## rhombohedral ZnMgO₂ (R3̄m, No. 166)
DFT-PBEsol results
remark: doubtful: it includes the strain energy of another functional's geometry
energy of formation: -2.05 eV per atom

## SiC (R-3m), -0.8% uniaxial strain along [11-20]
DFT-PBEsol results
calculated band gap: 0.24 eV
experimental value: unstrained SiC (4H, P63mc): band gap = 3.26 eV (below 5 K)

## trigonal lanthanum lutetium oxide (P3m1, No. 156), +1% equibiaxial strain in (0001)
DFT-PBE results
strain normal to the (0001) plane: -1.219 %

## monoclinic Ni₂GeSi (P2₁/m, No. 11)
DFT-PBEsol results
energy of formation: -0.48 eV per atom

## monoclinic MnLi₂F₅ (C2/c, No. 15), under uniaxial strain of +2% in the [010] direction, other dimensions fixed
DFT-PBEsol results
remark: not the ground state
mean distance to the nearest neighbour: 1.883 Å
shortest distance from F to its first shell of neighbours: 1.846 Å
longest distance from F to its first shell of neighbours: 2.254 Å

## Ti3V2CN4 (R-3m), +1.2% uniaxial strain along [11-20]
DFT (LDA) results
calculated band gap: 0.00 eV

## tetragonal AgNaSe (P4/nmm, No. 129)
PBE+D3(BJ) results
energy of formation: -0.62 eV per atom

## Al2AsSb (P-4m2), +2% biaxial strain in the (001) plane
DFT-PBE results
remark: without LO-TO splitting
top optical phonon: 336 cm⁻¹

## orthorhombic Ti₂CuYO₆ (Pmn2₁, No. 31)
DFT-PBEsol results
remark: doubtful
mean electron mass: 2.45 electron masses

## monoclinic hafnium(IV) oxide, ε_[001] = -2%, uniaxial
HSE06@PBE results
calculated band gap: 6.02 eV
experimental value: unstrained HfO2 (monoclinic, P21/c): band gap = 5.7 eV

## monoclinic NbTaN₂ (C2/m, No. 12), ε_[100] = -2.4%, uniaxial
DFT-r2SCAN results
remark: doubtful
energy relative to the unstrained cell: 6.074 meV/atom

## Bi3SbTe6 (R3m), +1% biaxial strain in the (001) plane, other dimensions held
PBE+D3(BJ) results
energy relative to the unstrained cell: 1.801 meV/atom
mean in-plane stress, positive in tension: 0.887 GPa